Computed values

According to r2SCAN+rVV10, selenium monosulfide (#13) has a first-step O2 uptake by mass of 28.8 %.